Q: What does r²SCAN+rVV10 give for the etch step Cl(g) → Cl (on its neighbour Si), with none of the surface's bonds parted (the first reaction of Cl• near the Si-Si back bond of (*Ge)(*GeCl)(*Si)SiCl) on Si₀.₅Ge₀.₅(100)(2×1) with one Cl per dimer atom (1.22 nm² cell) (remark: its electronic state is in doubt; one random arrangement of the alloy; without the halogen atom's spin-orbit coupling)?
A: The reaction ZPE change, ΔZPE_rxn (product minus separated reactants) is 0.01 eV.

Q: What does r²SCAN+rVV10 give for the etch step (*Si)SiF3 + F2(g) → *SiF + SiF4(g) (F2 breaking the last Si-Si back bond; once the site has reacted with 2 HF) on Si(110) with a monolayer of H (one on each outermost Si atom) (1.25 nm² cell) (remark: may include the relief of strain in an etched pit)?
A: The zero-point energy correction to the reaction energy from separated reactants to separated products is 0.06 eV.

Task: estimate the r²SCAN+rVV10 result for the reaction Al-N + CH3OH → Al-OCH3 + H-N of one molecule with one Al-N bond in amorphous phase of AlN (at one 1.87 Å bond picked as typical, with the attacked Al bonded to 4 N, and the leaving N to 3 Al at angles of 110° and 114° to the bond) (remark: a learned potential made the glass; other bonds change too; the molecule splits at another bond first; the attacked bond doesn't fully break).
Answer: ZPE(products) − ZPE(free reactant molecule) − ZPE(empty glass) 0.17 eV